Calculated properties

Task: estimate the phonons alone in r2SCAN, at 300 K result for hexagonal InV2C (space group P63/mmc).
Answer: electron mean free path λ at room temperature (r2SCAN, with any SOC correction) 5.4 nm and r2SCAN electron-phonon resistivity at room temperature, SOC-corrected where applicable 26.68 μΩ-cm

Task: estimate the the Boltzmann equation for a metal (on r2SCAN's electron-phonon coupling, with PBEsol's spin-orbit correction) result for hexagonal Sc2SbTe (space group P63/mmc).
Answer: electron mean free path λ at room temperature (r2SCAN, with any SOC correction) 6.1 nm, phonon contribution to the electrical resistivity at room temperature 34.37 μΩ-cm, r2SCAN square-wire resistivity ρ (w = 8 nm, T = 300 K, any SOC correction included) 41.7 μΩ-cm, Drude relaxation time at room temperature (r2SCAN, with any spin-orbit correction) 14.1 fs, r2SCAN electrical resistivity anisotropy ratio (max/min, including any SOC correction) 2.71 and electrical resistivity due to phonon scattering at room temperature in the direction of highest conductivity (r²SCAN plus any spin-orbit coupling correction) 27.13 μΩ-cm

Q: What does phonons alone in r2SCAN, at 300 K give for Zr6AlO (space group R-3)?
A: The electron mean free path λ at room temperature (r2SCAN, with any SOC correction) is 1.9 nm and the r2SCAN electron-phonon resistivity at room temperature, SOC-corrected where applicable is 105.53 μΩ-cm.

Q: What does the Boltzmann equation for a metal (on r2SCAN's electron-phonon coupling, with PBEsol's spin-orbit correction) give for trigonal AuNiGe2 (space group P-3m1)?
A: The electron mean free path λ at room temperature (r2SCAN, with any SOC correction) is 5.6 nm, the r2SCAN electron-phonon resistivity at room temperature, SOC-corrected where applicable is 21.23 μΩ-cm, the r2SCAN square-wire resistivity ρ (w = 8 nm, T = 300 K, any SOC correction included) is 27.6 μΩ-cm, the electron mean free time in the Drude model at room temperature is 6.1 fs, the r2SCAN electrical resistivity anisotropy ratio (max/min, including any SOC correction) is 2.22 and the electrical resistivity due to phonon scattering at room temperature in the direction of highest conductivity (r²SCAN plus any spin-orbit coupling correction) is 17.34 μΩ-cm.

Task: estimate the phonons alone in r2SCAN, at 300 K result for ZrNbB2 (space group Amm2).
Answer: electron mean free path λ at room temperature (r2SCAN, with any SOC correction) 8.8 nm and phonon contribution to the electrical resistivity at room temperature 15.31 μΩ-cm

Task: estimate the phonons alone in r2SCAN, at 300 K result for tetragonal TiSc4N4 (space group I4/m).
Answer: electron mean free path λ at room temperature (r2SCAN, with any SOC correction) 7.8 nm and r2SCAN electron-phonon resistivity at room temperature, SOC-corrected where applicable 30.54 μΩ-cm

Q: What does phonons alone in r2SCAN, at 300 K give for YSc2Pd3 (space group P4/mmm)?
A: The electron mean free path λ at room temperature (r2SCAN, with any SOC correction) is 7.0 nm and the phonon contribution to the electrical resistivity at room temperature is 13.44 μΩ-cm.

Q: What does the Boltzmann equation for a metal (on r2SCAN's electron-phonon coupling, with PBEsol's spin-orbit correction) give for tetragonal SnZrTe (space group P4/nmm)?
A: The electron mean free path λ at room temperature (r2SCAN, with any SOC correction) is 14.0 nm, the phonon contribution to the electrical resistivity at room temperature is 37.14 μΩ-cm, the r2SCAN square-wire resistivity ρ (w = 8 nm, T = 300 K, any SOC correction included) is 73.3 μΩ-cm, the Drude relaxation time at room temperature (r2SCAN, with any spin-orbit correction) is 36.0 fs, the r2SCAN electrical resistivity anisotropy ratio (max/min, including any SOC correction) is 9.21 and the electrical resistivity due to phonon scattering at room temperature in the direction of highest conductivity (r²SCAN plus any spin-orbit coupling correction) is 26.10 μΩ-cm.

Q: What does the Boltzmann equation for a metal (on r2SCAN's electron-phonon coupling, with PBEsol's spin-orbit correction) give for orthorhombic Nb6Ta5Hf (space group Immm)?
A: The electron mean free path λ at room temperature (r2SCAN, with any SOC correction) is 1.6 nm, the r2SCAN electron-phonon resistivity at room temperature, SOC-corrected where applicable is 40.13 μΩ-cm, the r2SCAN square-wire resistivity ρ (w = 8 nm, T = 300 K, any SOC correction included) is 37.3 μΩ-cm, the Drude relaxation time at room temperature (r2SCAN, with any spin-orbit correction) is 3.2 fs, the resistivity anisotropy ρ_max/ρ_min is 1.61 and the phonon-limited resistivity along the most conductive direction at room temperature is 32.54 μΩ-cm.

Task: estimate the phonons alone in r2SCAN, at 300 K result for NaTl-type CdLi (space group Fd-3m).
Answer: electron mean free path λ at room temperature (r2SCAN, with any SOC correction) 12.8 nm and r2SCAN electron-phonon resistivity at room temperature, SOC-corrected where applicable 8.28 μΩ-cm

Task: estimate the phonons alone in r2SCAN, at 300 K result for rock salt lanthanum monoxide (space group Fm-3m).
Answer: electron mean free path λ at room temperature (r2SCAN, with any SOC correction) 2.9 nm and r2SCAN electron-phonon resistivity at room temperature, SOC-corrected where applicable 32.23 μΩ-cm

Q: What does phonons alone in r2SCAN, at 300 K give for tetragonal GaZr2 (space group I4/mcm)?
A: The electron mean free path λ at room temperature (r2SCAN, with any SOC correction) is 3.4 nm and the r2SCAN electron-phonon resistivity at room temperature, SOC-corrected where applicable is 38.75 μΩ-cm.

Q: What does phonons alone in r2SCAN, at 300 K give for hexagonal InY4N3 (space group P63/mmc)?
A: The electron mean free path λ at room temperature (r2SCAN, with any SOC correction) is 9.7 nm and the phonon contribution to the electrical resistivity at room temperature is 28.96 μΩ-cm.

Task: estimate the phonons alone in r2SCAN, at 300 K result for rhombohedral Cu8Sc3Li (space group R3m).
Answer: electron mean free path λ at room temperature (r2SCAN, with any SOC correction) 5.3 nm and r2SCAN electron-phonon resistivity at room temperature, SOC-corrected where applicable 27.29 μΩ-cm

Q: What does phonons alone in r2SCAN, at 300 K give for CaGaGe (space group P63/mmc)?
A: The electron mean free path λ at room temperature (r2SCAN, with any SOC correction) is 6.4 nm and the r2SCAN electron-phonon resistivity at room temperature, SOC-corrected where applicable is 110.72 μΩ-cm.

Task: estimate the phonons alone in r2SCAN, at 300 K result for tetragonal Nb5Ba2O9 (space group P4/mmm).
Answer: electron mean free path λ at room temperature (r2SCAN, with any SOC correction) 14.1 nm and phonon contribution to the electrical resistivity at room temperature 23.87 μΩ-cm

Task: estimate the phonons alone in r2SCAN, at 300 K result for LaRhSi (space group P213).
Answer: electron mean free path λ at room temperature (r2SCAN, with any SOC correction) 5.6 nm and phonon contribution to the electrical resistivity at room temperature 73.33 μΩ-cm

Q: What does the Boltzmann equation for a metal (on r2SCAN's electron-phonon coupling, with PBEsol's spin-orbit correction) give for HfZrTi2P2 (space group I4mm)?
A: The electron mean free path λ at room temperature (r2SCAN, with any SOC correction) is 9.7 nm, the phonon contribution to the electrical resistivity at room temperature is 19.35 μΩ-cm, the r2SCAN square-wire resistivity ρ (w = 8 nm, T = 300 K, any SOC correction included) is 30.8 μΩ-cm, the Drude relaxation time at room temperature (r2SCAN, with any spin-orbit correction) is 19.0 fs, the r2SCAN electrical resistivity anisotropy ratio (max/min, including any SOC correction) is 3.93 and the electrical resistivity due to phonon scattering at room temperature in the direction of highest conductivity (r²SCAN plus any spin-orbit coupling correction) is 14.54 μΩ-cm.

Q: What does phonons alone in r2SCAN, at 300 K give for orthorhombic Sc3GeSe2 (space group Immm)?
A: The electron mean free path λ at room temperature (r2SCAN, with any SOC correction) is 10.3 nm and the r2SCAN electron-phonon resistivity at room temperature, SOC-corrected where applicable is 19.64 μΩ-cm.

Task: estimate the the Boltzmann equation for a metal (on r2SCAN's electron-phonon coupling, with PBEsol's spin-orbit correction) result for orthorhombic ZnHf3O (space group Cmcm).
Answer: electron mean free path λ at room temperature (r2SCAN, with any SOC correction) 3.4 nm, phonon contribution to the electrical resistivity at room temperature 47.96 μΩ-cm, r2SCAN square-wire resistivity ρ (w = 8 nm, T = 300 K, any SOC correction included) 30.1 μΩ-cm, Drude relaxation time at room temperature (r2SCAN, with any spin-orbit correction) 7.3 fs, r2SCAN electrical resistivity anisotropy ratio (max/min, including any SOC correction) 5.21 and electrical resistivity due to phonon scattering at room temperature in the direction of highest conductivity (r²SCAN plus any spin-orbit coupling correction) 24.67 μΩ-cm

Task: estimate the the Boltzmann equation for a metal (on r2SCAN's electron-phonon coupling, with PBEsol's spin-orbit correction) result for B2 AlIr (space group Pm-3m).
Answer: electron mean free path λ at room temperature (r2SCAN, with any SOC correction) 95.0 nm, r2SCAN electron-phonon resistivity at room temperature, SOC-corrected where applicable 4.50 μΩ-cm, r2SCAN square-wire resistivity ρ (w = 8 nm, T = 300 K, any SOC correction included) 42.1 μΩ-cm, electron mean free time in the Drude model at room temperature 68.9 fs, r2SCAN electrical resistivity anisotropy ratio (max/min, including any SOC correction) 1.00 and electrical resistivity due to phonon scattering at room temperature in the direction of highest conductivity (r²SCAN plus any spin-orbit coupling correction) 4.50 μΩ-cm

Q: What does the Boltzmann equation for a metal (on r2SCAN's electron-phonon coupling, with PBEsol's spin-orbit correction) give for Th2In (space group I4/mcm)?
A: The electron mean free path λ at room temperature (r2SCAN, with any SOC correction) is 4.3 nm, the r2SCAN electron-phonon resistivity at room temperature, SOC-corrected where applicable is 54.79 μΩ-cm, the r2SCAN square-wire resistivity ρ (w = 8 nm, T = 300 K, any SOC correction included) is 54.8 μΩ-cm, the Drude relaxation time at room temperature (r2SCAN, with any spin-orbit correction) is 10.5 fs, the resistivity anisotropy ρ_max/ρ_min is 1.90 and the phonon-limited resistivity along the most conductive direction at room temperature is 37.47 μΩ-cm.

Q: What does the Boltzmann equation for a metal (on r2SCAN's electron-phonon coupling, with PBEsol's spin-orbit correction) give for Hf3Si2 (space group P4/mbm)?
A: The electron mean free path λ at room temperature (r2SCAN, with any SOC correction) is 4.3 nm, the phonon contribution to the electrical resistivity at room temperature is 38.05 μΩ-cm, the r2SCAN square-wire resistivity ρ (w = 8 nm, T = 300 K, any SOC correction included) is 44.2 μΩ-cm, the Drude relaxation time at room temperature (r2SCAN, with any spin-orbit correction) is 10.8 fs, the r2SCAN electrical resistivity anisotropy ratio (max/min, including any SOC correction) is 1.35 and the electrical resistivity due to phonon scattering at room temperature in the direction of highest conductivity (r²SCAN plus any spin-orbit coupling correction) is 31.44 μΩ-cm.

Task: estimate the phonons alone in r2SCAN, at 300 K result for trigonal Sc2MgS3 (space group P-3m1).
Answer: electron mean free path λ at room temperature (r2SCAN, with any SOC correction) 4.3 nm and phonon contribution to the electrical resistivity at room temperature 70.19 μΩ-cm